a-LaAlO3, reaction Al-O + NH3 → Al-NH2 + H-O of one molecule with one Al-O bond, at one 1.76 Å bond picked as typical, with the attacked Al bonded to 4 O, and the leaving O to 2 Al and 1 La at angles of 120° and 134° to the bond, in the product
functional: r²SCAN+rVV10
remark: a learned potential made the glass; other bonds change too; the attacked bond doesn't fully break
Al–O distance (attacked atom to leaving atom): 1.98 angstrom
Al···N separation of the attacked centre and the guest molecule's N: 1.95 angstrom
r(N_mol···H_transferred): 2.62 angstrom
separation between the departing oxygen and the hydrogen being transferred: 0.98 angstrom